Calculated properties

r2SCAN run on SrZrSbAsO8 (space group Cm) (remark: doubtful: the cell and its end members may not have kept one structure) finished: SrZrAs2O8–SrZrSb2O8 mixing energy (C2/m endmembers as reference) = 51.28 meV atom⁻¹